| formula | case | theory | remark | kinetic isotope effect on the reverse rate, hydrogen over deuterium (at 125 °C) | kinetic isotope effect on the reverse rate, hydrogen over deuterium (at 400 °C) |
|---|---|---|---|---|---|
| dangling bond on a germanium atom with two Ge and one O nearest neighbors, in the vicinity of the HfO$_2$/Ge(001) interface | 0.4 Å into the Ge from interface 2, the lower (001) face of Ge against HfO2, total charge 0, reaction: Ge-H + H′2 → Ge-H′ + HH′ | r2SCAN + harmonic transition-state theory | one path at one site in one model; an end point may not be fully relaxed; more than one step, with one saddle converged; only H's modes are counted; no tunnelling; not checked against measurements | 2.5 | 2.2 |
| Si₂Ge≡Ge• centre near the SiO$_2$/relaxed Si$_{0.5}$Ge$_{0.5}$(001) interface | 0.5 Å into the Si0.5Ge0.5 from interface 2, total charge +1, reaction: Ge-H + H in a bond of the channel → bare Ge + H2 | r2SCAN + harmonic transition-state theory | one path at one site in one model; only H's modes are counted; no tunnelling; the same calculation in HSE06 missed its lab check | 3.8 | 2.6 |
| dangling bond on a silicon atom with two Si and one O nearest neighbors, in the vicinity of the SiO$_2$/Si(001) interface | 1.2 Å into the Si from interface 1, total charge 0, reaction: Si-H → bare Si + H on a nearby anion | r2SCAN + harmonic transition-state theory | one path at one site in one model; the products have a lower arrangement; only H's modes are counted; no tunnelling; the same calculation in HSE06 missed its lab check | 4.5 | 2.5 |
| an O vacancy near the interface of SiO2 on GaN(1-100) | 0.7 Å into the amorphous SiO2 from interface 1, total charge 0, reaction: the O vacancy + H2 → 2 H on its cations | r2SCAN + harmonic transition-state theory | one path at one site in one model; an end point may not be fully relaxed; more than one step, with one saddle converged; the path dips below its end; the end differs between HSE06 and r2SCAN; only H's modes are counted; no tunnelling; not checked against measurements | 2.0 | 1.7 |
| normal Ge-Ge bond in the near-interface region of GeO$_2$ on (001)-oriented Ge (model 2) | 0.0 Å into the Ge from interface 1, total charge +1, reaction: Ge-H-Ge → Ge-Ge + H on a nearby anion | r2SCAN + harmonic transition-state theory | one path at one site in one model; the products have a lower arrangement; only H's modes are counted; no tunnelling; not checked against measurements | 5.2 | 2.6 |
| V_O defect in the vicinity of the polar-face 4H-SiC/nitrided SiO$_2$ interface | 0.4 Å into the amorphous SiO2 from interface 1, the Si face, (0001), of 4H-SiC against nitrided SiO2, total charge 0, reaction: Si-Si + NH3 → Si-NH2 + H-Si | r2SCAN + harmonic transition-state theory | one path at one site in one model; an end point may not be fully relaxed; may include a change elsewhere in the stack; only H's modes are counted, with one too many at the saddle; no tunnelling; not checked against measurements | 0.9 | 1.0 |
| a Si dangling bond (backed by two Si and one O) near the interface of Al2O3 on Si(001) | 0.6 Å into the Si from interface 1, the upper (001) face of Si against Al2O3, total charge 0, reaction: Si• + H2S → Si-SH + H | r2SCAN + harmonic transition-state theory | one path at one site in one model; the bonds that change differ from those named; the released atom ends up bonded, not free; only one step of a longer route, starting from an intermediate; only H's modes are counted; no tunnelling; not checked against measurements | 2.1 | 1.7 |